Computed values

the reaction Ti(NH)Br3* + H* → Ti(NH)Br2* + HBr* on N/Ti-terminated TiN(100)
functional: optB88-vdW//rev-vdW-DF2
remark: the same calculation in rev-vdW-DF2 missed its lab check; freeing the products takes more than this barrier; a reactant or product has no intact minimum
activation energy E$_a$ (reference: reactants adsorbed separately): 1.90 eV

Si, boron–nickel defect pair (B$_{\mathrm{Si}}$–Ni$_{\mathrm{i}}$), charge -1, C3v symmetry, atom: the defect's B, with 1 Ni and 4 Si as neighbours
functional: DFT-r2SCAN
remark: further local modes may be missing
Einstein frequency along the stiffest axis (all other atoms fixed): 717 1/cm
ν̃_E (intermediate-stiffness axis, all other atoms fixed): 441 1/cm
ν̃_E (softest axis, all other atoms fixed): 441 1/cm

In-Ga-Zn oxide (amorphous, 2:3:1 metal atomic ratio), O atom (neighbours Ga at 1.81 Å (which has 4 O), Ga at 1.84 Å (4 O), In at 2.45 Å (5 O); 2.97 Å from the defect) at an O vacancy (charge +1; the missing O was bonded to 2 In and 2 Ga; nearest metals In at 2.0 Å, In at 2.4 Å, Ga at 2.4 Å, Ga at 2.7 Å and Zn at 3.1 Å)
functional: DFT-r2SCAN
remark: not checked against measurements; a learned potential made the glass; it may ionize in a larger cell; this form is never the stable one in HSE06
isotropic hyperfine interaction constant of the ¹⁷O nucleus: -50.3 MHz
principal ¹⁷O HFCC (smallest in magnitude): -42.9 MHz
oxygen-17 principal hyperfine parameter A of intermediate magnitude: -43.2 MHz
largest-magnitude principal value of the ¹⁷O hyperfine tensor: -64.9 MHz

vacant O site with 2 N occupying 2 adjacent O sites, near the amorphous Al$_2$O$_3$/amorphous InGaZnO$_4$ interface, within non-crystalline InGaZnO$_4$, 1.5 Å from interface no. 1
functional: DFT-HSE06
remark: one site in one model; this method missed its lab check
one third of the trace of the 14N hyperfine tensor A, atom with the most spin, charge state +3: 29.0 MHz

Cu(111) (clean surface), Si atom (bonded to 2 H, and to 2 Cu of the surface) of intact adsorbed SiH2I2, 1.14 nm⁻² coverage
functional: r²SCAN on r²SCAN+rVV10 geometries
remark: partly dissociated, with a bond stretched by over 18%; at best metastable, as a reacted form is lower
Q$_{Bader}$ of Si (ground state): 1.53 e
Si Bader charge (core-hole state, incl. hole charge): 0.71 e
Bader electrons gained by the adsorbate upon core-hole creation (overestimates the charge transfer): 1.07

slab model of the orthorhombic Pca21 HfO$_2$ (011) surface (free-standing, 8 cation layers), polar c direction, ε$_∥$ = +1.5% (biaxial), each 38 Å² cell carrying 1 extra OH⁻ on its positive surface and 1 extra H⁺ on its negative surface
functional: HSE06 on r²SCAN+rVV10 geometries
remark: not checked against measurements; sensitive to the arrangement of H; the k-mesh can miss a band edge
electron affinity (EA) based on the bulk conduction band edge, on the face with positive polarisation charge: 2.28 eV
bulk-referenced electron affinity (negative polarization face): 0.53 eV

F/Ir(111) with 23.6 F atoms nm⁻² adsorbed on the originally clean surface, removal of one surface atom as IrF4(g), 0.76 nm² surface cell
functional: RPBE//r²SCAN+rVV10
remark: not checked against measurements; a rebuilt layer, which a real surface needn't reach; an upper bound
removal energy at the easiest site found, with any ligands taken from the surface: -0.15 eV

fluorine-passivated wurtzite ZnO(10$\bar{1}$0) with 11.9 fluorine atoms per nm², ligand transfer F* + CCl4 → Cl* + CFCl3, which hands Cl to a top Zn atom (originally bonded to 4 F and 1 O), 1.34 nm² surface cell
functional: RPBE//r²SCAN+rVV10
remark: r2SCAN+rVV10 missed its lab check on barriers; a higher saddle may lie on the way; the surface is metastable, as it has a lower form
intrinsic activation energy (relative to the adsorbed reactant): 1.09 eV
transition-state energy relative to the separated reactants: 1.54 eV
reverse activation energy from an intermediate: 0.55 eV

GaN (wurtzite, compensated vacancies, cation sites 4.17% vacant, N sites 4.17% vacant), variable-cell relaxation to zero stress, Ga$_{46}$N$_{46}$ supercell
functional: DFT-PBEsol
remark: not checked against measurements
electromechanical coupling coefficient k_t²: 0.8 %

reaction Ru(PhEt)(chd)* → Ru(cyclo[CH2CHCHCHCHCH])(PhEt)* + H* on Ru(0001) precovered with 7.5 NH per nm², 1.59 nm² cell, PhEt: ethylbenzene, chd: 1,3-cyclohexadiene
functional: rev-vdW-DF2
d(C–H) at the transition state for the bond being cleaved: 1.63 Å
modulus of the imaginary harmonic frequency of the transition structure on a rigid slab: 691 1/cm
transition-state net Bader charge of the adsorbate: -0.18 e
ΔE$_{ZPE}$‡ for the forward reaction: -0.19 eV

gas-phase ligand exchange via proton transfer IrF$_6$ + CH$_3$CH(CH$_3$)OH → Ir(CH$_3$CH(CH$_3$)O)F$_5$ + HF
functional: PW6B95-D3(BJ)//ωB97X-D3(BJ)
remark: the same calculation in ωB97M-V missed its lab check on transition metals' reaction enthalpies; strong spin-orbit coupling is left out
Δ$_r$H(298 K): -74.7 kJ/mol

amorphous GaZnO_x (Ga/Zn = 1/1), O atom (bonded to 1 Ga and 3 Zn at 1.89 to 2.05 Å), no defects, quench #1
functional: HSE06 on r²SCAN geometries
remark: such values missed their lab check; a learned potential made the glass
nuclear quadrupole coupling constant C_Q of ¹⁷O: 2.56 MHz

isolated N⁰–Ta⁰ atom pair, most stable electronic state found, plus sign indicates excess positive charge on the Ta side
functional: scalar-relativistic r²SCAN
dipole moment at R = 0.5 Å: -1.12 D
dipole moment at R = 0.6 Å: -0.59 D
dipole moment at R = 0.7 Å: -1.32 D
dipole moment at R = 0.8 Å: -3.68 D
dipole moment at R = 0.9 Å: 0.05 D
dipole moment at R = 1 Å: -1.92 D

the aqueous equilibrium HSO3⁻ ⇌ SO3²⁻ + H⁺, ligand, in any protonation state: sulfite
functional: ωB97M-V/SMD//B3LYP-D4 with no outer waters and a literature proton hydration energy
remark: this method missed its lab check; the method's mean absolute error on like measurements is 3.0 log units
−log K$_a$ at 25 °C: 14.5
standard reaction free energy ΔG° at 25 °C: 82.5 kJ/mol

Si$_{32}$P$_4$O$_{74}$ model of phosphosilicate glass with one phosphorus atom per eight silicon atoms, reaction P-O + HF → P-F + H-O of one molecule with one P-O bond, for cleavage of an individual 1.58 Å P–O bond chosen for a low-lying transition state, target P bearing 4 O, departing O shared by 1 P and 1 Si, bridging angle 137°
functional: r²SCAN+rVV10
remark: the glass is a bond-switching model
ZPVE contribution to the reactant-complex energy (w.r.t. the infinitely separated molecule and glass): 0.08 eV
ΔZPE of reaction (vs. free molecule + bare glass): 0.11 eV

Al(CH$_3$)$_3$Br(ads) + TiBr$_3$(ads) → Al(CH$_3$)$_2$Br(ads) + Ti(CH$_3$)Br$_3$(ads) on Al-terminated γ-TiAl(110)
functional: harmonic transition-state theory on optB88-vdW//rev-vdW-DF2
remark: the same calculation in rev-vdW-DF2 missed its lab check on barriers; the barrier may be too low, as DFT didn't follow the whole path; only an estimate, as no saddle converged
log10 of the forward rate constant in site⁻¹ s⁻¹ at 200 °C and unit coverages: 10.9
log10 of the forward rate constant in site⁻¹ s⁻¹ at 300 °C and unit coverages: 11.0
log10 of the forward rate constant in site⁻¹ s⁻¹ at 400 °C and unit coverages: 11.0
log10 of the site-normalized backward rate constant in s⁻¹ at unit coverages, 300 °C: 6.8